Calculated properties

We ran PBEsol on half-Heusler TiIrSb (F-43m) and found that its bulk modulus is 173 GPa. We ran PBEsol on NbV2Fe3Ir3Ni3 (P-1) (remark: doubtful) and found that its bulk modulus is 254 GPa.